- LiBa2In7 in #115: linear response in r2SCAN electron-phonon coupling λ 0.49
- Co2MnSn in #225: r2SCAN, for the best-conducting or the mean polarisation (remark: above a zero of ε1 at 1.30 eV that is too damped to count) energy of the lowest plasmon for the best-conducting or the mean polarisation 14.87 eV
- Cu2ZnSiS4 in #7: TASK theoretical excess of the least direct gap over the band gap in TASK 0.08 eV
- Na2ZnSiO4 in Pc, temperature: 600, bands: hse06, carriers: electrons, doping: 19: strained cells' stresses (r2SCAN) longitudinal modulus, as AMSET was given it 131 GPa
- MgTa2N4 in #63: DFT-r2SCAN formation energy -1.21 eV per atom
- Al5As3S3 in Pmm2: G0W0 from r2SCAN (remark: or more) hole mass by G0W0, in the heaviest direction 50 mₑ
- Zn2GeTe4 in #82: DFT-r2SCAN volume 30.3 Å³ per atom
- Sc4NiIr2 in R-3m: Eliashberg theory (on r2SCAN's linear response, with PBEsol's spin-orbit correction) Sommerfeld coefficient γ in r2SCAN, with any correction for spin-orbit coupling 11.36 mJ/(mol K²), superconducting temperature by anisotropic Eliashberg theory in r2SCAN, with any correction for spin-orbit coupling 0.0 K, electron-phonon coupling λ 0.26, superconducting temperature by isotropic Eliashberg theory in r2SCAN, with any correction for spin-orbit coupling 0.0 K, product of λ and the phonons' mean square energy in r2SCAN, with any correction for spin-orbit coupling 113 meV², logarithmic mean energy of the phonons that couple 16.3 meV